First-principles data

AM05 gives rhombohedral Ge3C in R-3m (+2.4% biaxial strain in the (0001) plane, other dimensions held) a density of states within about 0.2 eV of the Fermi level of 0.073 states/eV per atom.
PBEsol predicts that orthorhombic ZnCu2SiSe2Te2 in Fmm2 has a shear modulus (Hill average) of 27.58 GPa, a Young's modulus (Hill average) of 72.44 GPa, a Poisson's ratio (Hill average) of 0.314, a longitudinal speed of sound in a polycrystal of 4.240 km/s, a transverse speed of sound in a polycrystal of 2.210 km/s and an elastic Debye temperature of 257.8 K.
SCAN gives hexagonal Ag3Cd2Sr in P6/mmm (remark: doubtful: it includes the strain energy of another functional's geometry) a formation energy of -0.24 eV/atom.
r2SCAN predicts that rhombohedral ordered InAs0.4Sb0.6 in R3m (+0.75% biaxial strain in the (11-20) plane) (remark: without LO-TO splitting) has a highest zone-center phonon frequency of 206 cm-1.